Calculated properties

Fe3Ni3Al2 (Pmmm) by r2SCAN with spin–orbit coupling => magnetic anisotropy constant 0.38 MJ/m³, magnetic anisotropy energy 0.044 meV per magnetic atom, magnetic anisotropy field 0.80 T, magnetic hardness parameter 0.58, bound on the energy product 282 kJ/m³
TiCoPdGa (F-43m) by r2SCAN with spin–orbit coupling => magnetic anisotropy constant -0.028 MJ/m³, magnetic anisotropy energy -0.0097 meV per magnetic atom